Formula; Symmetry; Case; Method; Result
ZrSi; Cmmm, #65; -; GGA-PBE; density of states within about 0.2 eV of the Fermi energy 0.469 states/eV per atom
CuScCl2Br2; Cm; -; PET-MAD-S 1.6+D3(BJ) (machine-learned potential); average volume per atom 24 Å3/atom
SiSSe; P1, #1; at the lattice parameters of GeSSe; optB88-vdW; calculated VBM–CBM gap 2.7 eV
Ca2SnTeO6; C2/m, #12; -; GGA-PBE; average distance from the Sn site to its 6 nearest neighbors 2.107 Å
Al5P2As2Sb; Imm2, #44; -; SevenNet-l3i5+D3(BJ) (machine-learned potential); bulk modulus K 72 GPa
CdHgZn2S4; P1, #1; P1 configuration, 54% heteroatomic pairs; Stillinger-Weber (force field); energy measured from that of the Cm ordering with an unlike-pair fraction of 46% -9.435 meV/atom
As2Se3; -; 2D slab; PET-OMAD-S (machine-learned potential); average two-dimensional elastic modulus E_2D 34.13 N/m
Zn3InAlO6; R3m; at 10 GPa; GGA-PBEsol; "unit cell dimension a 3.220 Å; unit cell dimension c 41.10 Å; ρ 5.856 g/cm^3; mean nearest-neighbor separation 1.936 Å; smallest first-neighbour distance of oxygen 1.883 Å; longest O–X distance (X = first-shell neighbor) 2.110 Å"